[HSE] α-Al₂O₃ [R3̄c], Tc_Al defect, Q = +2, S = 1, ~C1: total net spin on aluminum atoms = 0.04 electrons, total net spin on oxygen atoms = 0.41 electrons, total net spin on technetium atoms = 1.55 electrons